- methylated amorphous SiO2 (a model of SiOCH), with 2.8 Si-CH3 and 1.4 OH per nm², reaction O-H* + TiBr4 → O-TiBr3* + HBr, 1.45 nm² cell, gas at 10 Pa: transition-state theory on ωB97M-V//r2SCAN+rVV10 (remark: r2SCAN+rVV10 missed its lab check on sticking probabilities; one patch of a glass that a learned potential made; the slab may have a lower form) log10 of the site-normalized net reaction rate in s⁻¹ at 150 °C, with competing channels neglected -0.6, log10 of the site-normalized net reaction rate in s⁻¹ at 250 °C, with competing channels neglected -0.6, log10 of the site-normalized net reaction rate in s⁻¹ at 350 °C, with competing channels neglected -0.6, log10 of the site-normalized net reaction rate in s⁻¹ at 450 °C, with competing channels neglected -0.6